Computed values

A free-standing 2D crystal of monoclinic Nb1 S2 Se2 W1 (Cm) (1 layer) was studied in PBE+D3(BJ), where its cleavage energy Ecl equals 0.64 J m⁻².
rock-salt cadmium selenide was studied in AM05 (remark: doubtful), where its density of states N(E) averaged over approximately EF ± 0.2 eV equals 0.163 states/eV per atom.
A (110)-oriented surface of cubic CsO4Cl (11.4 Å film) was studied in PBE (remark: doubtful: the cells may differ in a second way, such as a distortion that only some of them made, so their differences needn't come from the stated change), where its electron affinity equals 1.77 eV.
A (100)-oriented surface of orthorhombic Ge1 Si1 Sn1 (Ima2) (4.1 Å film, hydrogen-capped) was studied in RPBE, where its electron affinity equals 2.96 eV.
Within r2SCAN, a neutral Nb monovacancy (V_Nb) in rhombohedral C5 Nb1 Ta4 (R-3m) (40-atom cell, from the pure elements) (remark: doubtful: it includes the strain energy of another functional's geometry) is found to have a formation enthalpy of 3.80 eV.
Within RPBE, the (11-20) surface of GaAlNAs (P3m1) (7.0 Å film) is found to have a calculated energy gap of 1.00 eV.
Within PET-OMat-S (machine-learned potential), orthorhombic Al1 As1 Bi1 Ga1 (I212121) is found to have an E_f of -0.14 eV/atom.
CdTe (cadmium telluride) was studied in PBEsol, where its calculated energy gap equals 0.65 eV. As measured, it has a band gap of 1.5 eV (sphalerite, at Γ).